First-principles data

According to LC-ωPBE-D3(BJ)/SMD//B3LYP-D4, the Hf(OH)₃-NH₂ + H2O reaction (aq, Hf–N cleavage, cluster model of oxidized Hf nitride surface) (neat H₂O, hydrolytic route, 3 added explicit H₂O) (remark: this method missed its lab check; the change with temperature is unreliable; the metal has fewer neighbors than in many solids, so may react far more easily than its film; the metal may hold too few waters; ωB97M-V's barriers on metals are below measured ones) has a log10 of the Eyring rate constant per bond (s⁻¹) in pure water at 80 °C of 4.2 and a log10 of the Eyring rate constant per bond (s⁻¹) in pure water at 160 °C of 5.7.
At the LC-ωPBE-D3(BJ)/SMD//B3LYP-D4 level, the cleavage of the Ti-O bond in Ti(OH)₃-OSi(OH)₃ (a model cluster for Ti silicate) by aqueous HF (microsolvated by 3 extra waters, 1 mol/L etchant, metal binds the entering ligand first) (remark: this method missed its lab check; the change with temperature is unreliable; the metal has fewer neighbors than in many solids, so may react far more easily than its film; the metal may hold too few waters; ωB97M-V's barriers on metals are below measured ones; forms with a further bridge, which can be much lower, were left out) shows a per-bond log10 TST rate (rate in s⁻¹) for 1 M etchant at T = 80 °C of 7.9.
At the r2SCAN-D4/SMD//B3LYP-D4 level, the Si-C bond-breaking step in the wet etch of Si(OH)₃-CH₃ (cluster model of an organosilicate low-k dielectric) by aqueous OH⁻ with N(CH₃)₄⁺ (explicit solvation by 3 extra waters, 1 molar etchant in preassociated form, associative channel) (remark: this method missed its lab check; the change with temperature is unreliable; B3LYP-D4 and ωB97M-V disagree, so the saddle may be misplaced) shows a log₁₀(k_TST/s⁻¹) per bond (80 °C, [preassociated etchant] = 1 M) of -6.6.
According to r2SCAN-D4/SMD//B3LYP-D4, the aqueous cleavage of the Si-C bond of Si(OSiH3)3-CH3 (a cluster model of a low-k organosilicate) by water (helped by NH3) (3 further explicit waters, etchant at 1 mol/L, associative path) (remark: this method missed its lab check; the change with temperature is unreliable) has a per-bond log10 TST rate (rate in s⁻¹) for 1 M etchant at T = 80 °C of -12.1.
According to r2SCAN-D4/SMD//B3LYP-D4, the aqueous cleavage of the Si-O bond of Si(CH=CH2)(OH)2-OSiH3 (a cluster model of a low-k film or a silane's monolayer) by F⁻ (3 further explicit waters, etchant at 1 mol/L, associative path) (remark: this method missed its lab check; the change with temperature is unreliable) has a per-bond log10 TST rate (rate in s⁻¹) for 1 M etchant at T = 80 °C of 3.6.
According to LC-ωPBE-D3(BJ)/SMD//B3LYP-D4, the SiH-NH + HF₂⁻ reaction (aq, Si–N cleavage, corner site of the Si₄(NH)₆ cage model of silicon nitride, other corners bearing H) (3 additional explicit H₂O, etchant at 1 mol L⁻¹, associative reaction path) (remark: this method missed its lab check; the change with temperature is unreliable; ωB97M-V's Si-N barriers are far below those from measured etch rates) has a per-bond log10 TST rate (rate in s⁻¹) for 1 M etchant at T = 80 °C of 6.7.
At the ωB97M-V/C-PCM//B3LYP-D4 level, the aqueous oxidation of the Si-Si bond of Si(GeH3)2(OH)-SiH3 (a cluster model of SiGe) by peracetic acid (3 more waters included explicitly, 1 mol dm⁻³ etchant, oxidation proceeds stepwise) (remark: this method missed its lab check; the change with temperature is unreliable) shows a per-bond log10 TST rate (rate in s⁻¹) for 1 M etchant at T = 80 °C of -4.0.
At the LC-ωPBE-D3(BJ)/SMD//B3LYP-D4 level, the aqueous cleavage of the Si-O bond of Si(OH)3-OSiH3 (a cluster model of SiO2) by HF2⁻ (4 further explicit waters, etchant at 1 mol/L, associative path) (remark: this method missed its lab check; the change with temperature is unreliable) shows a per-bond log10 TST rate (rate in s⁻¹) for 1 M etchant at T = 80 °C of 2.6.
At the ωB97M-V/C-PCM//B3LYP-D4 level, the H₃O⁺-promoted hydrolysis of the Si–N bond of the Si3N4 model cluster Si(NH₂)₂F-NHSiH₃ in water (6 additional explicit H₂O, etchant at 1 mol L⁻¹, associative reaction path) (remark: this method missed its lab check; the change with temperature is unreliable; probably overstates the barrier, as another protonated group would leave first; ωB97M-V's Si-N barriers are far below those from measured etch rates) shows a per-bond log10 TST rate (rate in s⁻¹) for 1 M etchant at T = 80 °C of 5.8 and a per-bond log10 TST rate (rate in s⁻¹) for 1 M etchant at T = 160 °C of 6.9.
According to PBE0-D3(BJ)/SMD//B3LYP-D4, the SiF₃-GeH₃ + CH3C(O)OOH reaction in water (Si-Ge bond oxidation, cluster model of SiGe) (3 more waters included explicitly, 1 mol dm⁻³ etchant, oxidation proceeds stepwise) (remark: this method missed its lab check; the change with temperature is unreliable; ωB97M-V's barriers for Ge and SiGe are far above those from measured etch rates) has a per-bond log10 TST rate (rate in s⁻¹) for 1 M etchant at T = 80 °C of 6.0.
At the LC-ωPBE-D3(BJ)/SMD//B3LYP-D4 level, the aqueous cleavage of the Si-N bond of Si(SiH3)(NH2)2-NHSiH3 (a cluster model of silicon-rich nitride) by acid hydrolysis with H3O⁺ (3 additional explicit H₂O, etchant at 1 mol L⁻¹, associative reaction path) (remark: this method missed its lab check; the change with temperature is unreliable; probably overstates the barrier, as another protonated group would leave first; ωB97M-V's Si-N barriers are far below those from measured etch rates) shows a per-bond log10 TST rate (rate in s⁻¹) for 1 M etchant at T = 80 °C of 3.3 and a per-bond log10 TST rate (rate in s⁻¹) for 1 M etchant at T = 160 °C of 4.8.
At the PBE0-D3(BJ)/SMD//B3LYP-D4 level, the reaction in water of the OH⁻ anion with the silicon nitride model compound Si(NH₂)(OH)₂-NHSiH₃ to break the Si–N bond (3 additional explicit H₂O, etchant at 1 mol L⁻¹, associative reaction path) (remark: this method missed its lab check; the change with temperature is unreliable; probably overstates the barrier, as another protonated group would leave first; ωB97M-V's Si-N barriers are far below those from measured etch rates) shows a per-bond log10 TST rate (rate in s⁻¹) for 1 M etchant at T = 80 °C of 4.0.